## amorphous MoO3 with an OH density of 4.1 nm⁻², as a model of native Mo oxide, bis(ethylcyclopentadienyl)ruthenium adsorbed on a full inhibitor layer of bis(dimethylamino)dimethylsilane (bound by SiMe2(NMe2)2 + H* → SiC4H12N* + C2H7N; 2.0 per nm²), 1.46 nm² cell
r²SCAN+rVV10 results
remark: not checked against measurements; one patch of a glass that a learned potential made
molecular adsorption energy (negative if bound): -0.76 eV

## amorphous Al2O3 with 7.2×10¹⁴ OH/cm², reaction acetone → acetone* (bound by its C and its O, with one of the surface's OH pulled off it and onto the C in the product's settled form), 1.11 nm² cell, gas at 10 Pa
transition-state theory on HSE06-D3(BJ)//r²SCAN+rVV10 results
remark: r2SCAN+rVV10 missed its lab check on sticking probabilities; a lower path may exist; includes a surface proton's move; one patch of a glass that a learned potential made; the product can fall back, so it assumes a further step that takes 1 s; the slab has a lower form
log10 of the net rate per site in s⁻¹ at 150 °C, ignoring competing reactions: -7.2
log10 of the net rate per site in s⁻¹ at 250 °C, ignoring competing reactions: -8.8
log10 of the net rate per site in s⁻¹ at 350 °C, ignoring competing reactions: -9.9
log10 of the net rate per site in s⁻¹ at 450 °C, ignoring competing reactions: -10.6

## clean Cu(111), reaction Ru(chd)(CO)3 → RuC8H7O2* + H* + CO* (in which further bonds part too; Ru(chd)(CO)3 = tricarbonyl(1,3-cyclohexadiene)ruthenium), 0.88 nm² cell, gas at 10 Pa
transition-state theory on rev-vdW-DF2//r²SCAN+rVV10 results
remark: this method missed its lab check on sticking probabilities; a lower, reacted state exists; assumes that the H is carried off; other bonds change too
log10 of the net rate per site in s⁻¹ at 150 °C, ignoring competing reactions: -7.4
log10 of the net rate per site in s⁻¹ at 250 °C, ignoring competing reactions: -6.3
log10 of the net rate per site in s⁻¹ at 350 °C, ignoring competing reactions: -5.5
log10 of the net rate per site in s⁻¹ at 450 °C, ignoring competing reactions: -4.9

## clean W(110), reaction Hf(NMe2)4 → Hf(NMe2)3* + NMe2* (Hf(NMe2)4 = tetrakis(dimethylamido)hafnium) at a full inhibitor layer of (tert-butyl)(dimethylamino)dimethylsilane (bound by SiMe2(tBu)(NMe2) → SiC8H20N* + ½ H2; 2.0 per nm²), 1.48 nm² cell
r²SCAN+rVV10 results
remark: not checked against measurements; a higher saddle may lie on the way; the inhibitors move aside, over an unknown barrier
transition-state energy referenced to the reactants at infinite separation: 2.44 eV
E_a from the adsorbed state: 3.19 eV
shift of the transition-state energy by the inhibitor, inhibited less uninhibited surface, each at its best site: 6.03 eV

## bare cubic TaN(100), distorted versus amorphous SiO2 with 4.1 OH per nm², initial uptake of trichloro(cyclopentadienyl)hafnium with no inhibitor, precursor at 10 Pa
transition-state theory on rev-vdW-DF2//r²SCAN+rVV10 (no better than guessing on published processes) results
remark: this method missed its lab check on sticking probabilities; first steps on ideal surfaces, not a film's selectivity; one patch of a glass that a learned potential made; the slab has a lower form; this approach missed its lab check on selectivity; uptake on SiO2 may be too low; uptake on TaN(100) may be too high
log10 of the uptake rate on TaN(100) over that on SiO2 at 150 °C: 2.3
log10 of the uptake rate on TaN(100) over that on SiO2 at 250 °C: 3.1
log10 of the uptake rate on TaN(100) over that on SiO2 at 350 °C: 3.6

## amorphous HfO2 with 6.7 OH per nm², reaction [C6H6N]* + GaCl3 → Cl* + [C6H6N]GaCl2 at a full inhibitor layer of aniline (bound by aniline + OH* → C6H6N* + H2O; 4.2 per nm²), less one molecule per cell,, 1.19 nm² cell, gas at 10 Pa
transition-state theory on rev-vdW-DF2//r²SCAN+rVV10 results
remark: not checked against measurements; from a constrained structure, not a true saddle; one patch of a glass that a learned potential made; with estimated vibrations
log k (base 10, k in s⁻¹) for the surface reaction from the adsorbed state at 250 °C: 7.1

## (0001) face of beta-Si3N4 with a mixed termination of 6.0 Cl and 6.0 NH per square nanometre, reaction N-H* + RuO4 → N-RuO3(OH)*, 1.50 nm² cell
HSE06-D3(BJ)//r²SCAN+rVV10 results
remark: not checked against measurements
reaction energy from the separated reactants to the adsorbed products: 2.94 eV

## clean Ru(0001), bis(cyclopentadienyl)dimethylhafnium adsorbed on a full inhibitor layer of (dimethylamino)trimethylsilane (bound by SiMe3(NMe2) → SiC5H14N* + ½ H2; 1.9 per nm²), less one molecule per cell,, 1.57 nm² cell
rev-vdW-DF2//r²SCAN+rVV10 results
remark: not checked against measurements; the inhibitors move aside, over an unknown barrier
molecular adsorption energy (negative if bound): -1.14 eV

## α-cristobalite SiO2(101) with 4.9 single silanols per nm², HfCl4 adsorbed on a full inhibitor layer of (dimethylamino)trimethylsilane (bound by SiMe3(NMe2) + H* → SiC3H9* + C2H7N; 2.5 per nm²), 1.63 nm² cell
r²SCAN+rVV10 results
nearest-neighbor distance from the molecule's Hf to inhibitor H: 2.95 Å
h(Hf) of the precursor above the uppermost heavy atom of the unperturbed layer: 2.1 Å
q_Bader of the adsorbed molecule: 0.00 e

## TiN (100), bare, reaction Ru(EtCp)2 → C14H17Ru* + H* (by C-H scission, on the surface's metal atoms; Ru(EtCp)2 = bis(ethylcyclopentadienyl)ruthenium) at a full inhibitor layer of phenylphosphonic acid (bound by PhPO3H2 → PC6H6O3* + ½ H2; 4.5 per nm²), 1.78 nm² cell
optB88-vdW//r²SCAN+rVV10 results
remark: not checked against measurements; from a constrained structure, not a true saddle
transition-state energy referenced to the reactants at infinite separation: 2.82 eV
shift of the transition-state energy by the inhibitor, inhibited less uninhibited surface, each at its best site: 2.61 eV

## (2×1)-reconstructed Si0.5Ge0.5(100) with each dimer atom capped by one H, reaction Si-H* + Hf(NEtMe)4 → Si-NEtMe* + HfH(NEtMe)3 (Hf(NEtMe)4 = tetrakis(ethylmethylamido)hafnium), 1.22 nm² cell
ωB97M-V//r²SCAN+rVV10 results
remark: not checked against measurements; one random arrangement of the alloy
reaction energy from the separated reactants to the adsorbed products: -0.77 eV
ΔE_rxn (separated reactants → separated products): 0.23 eV
E_des of the gaseous product: 1.00 eV

## hydroxylated hexagonal La2O3(0001) slab with a surface OH concentration of 10.0 nm⁻², tricarbonyl(trimethylenemethane)ruthenium adsorbed on a full inhibitor layer of butanethiol (bound by BuSH + OH* → C4H9S* + H2O; 5.8 per nm²), less one molecule per cell,, 1.20 nm² cell, gas at 10 Pa
transition-state theory on HSE06-D3(BJ)//r²SCAN+rVV10 results
remark: not checked against measurements; the slab has a lower form; the surface has many forms, and lower ones may exist; with estimated vibrations
lg θ_eq for molecular adsorption at 250 °C, with no reactions considered: -8.4

## RuO2 (110), bare, tetrakis(dimethylamido)hafnium adsorbed, 1.18 nm² cell
optB88-vdW//r²SCAN+rVV10 results
remark: not checked against measurements; its electronic state is in doubt; r2SCAN+rVV10's magnetism here may be an artefact
molecular adsorption energy (negative if bound): -4.43 eV

## bare NiAl(110), reaction Ru(EtCp)2 → Ru(EtCp)* + EtCp* (Ru(EtCp)2 = bis(ethylcyclopentadienyl)ruthenium), 0.92 nm² cell
r²SCAN+rVV10 results
remark: this method missed its lab check on barriers; a lower path may exist; crowded by its periodic images
E_a from the adsorbed state: 1.98 eV
transition-state energy referenced to the reactants at infinite separation: 1.05 eV

## GaN(0001) surface terminated by OH on three quarters of the top Ga and by H2O on the remaining quarter, full inhibitor layer of aniline (bound by aniline + OH* → C6H6N* + H2O), 1.05 nm² cell, 2.9 molecules per nm²
r²SCAN+rVV10 results
remark: this method missed its lab check on layers' densities and losses; sensitive to the site; some protons have moved; the slab has a lower form; this layer may not form
mean per-molecule reaction energy (ΔE): 0.09 eV